| crystal | symmetry | theory | result | experiment |
|---|---|---|---|---|
| In2F3 | P-1, #2 | r²SCAN shifted to the HSE06 gap | long-wavelength limit of the optical refractive index n∞ 2.49; optical permittivity ε_opt 6.21; optical anisotropy Δn in the long-wavelength limit 1.142; birefringence (λ = 589 nm) 0.211; threshold energy for direct absorption of 1 per micrometer 1.46 eV; computed absorption threshold measured from the band-gap energy 0.69 eV | - |
| PuCoC2 | Amm2, #38 | r2SCAN | C11 216 GPa; C12 79.6 GPa; C13 87.8 GPa; C22 387 GPa; C23 174 GPa; C33 299 GPa | - |
| PtS2 | P21/c | r2SCAN | Eg (r2SCAN, no SOC) 1.66 eV | PtS2 (P-3m1): band gap 0.95 eV (layer-type structure) |
| Ta2V3Ir | P63/mmc | r2SCAN | lightness (L*) 82; CIELAB a* -2; CIE 1976 b* coordinate 2; chroma in the CIE L*a*b* colour space 2 | - |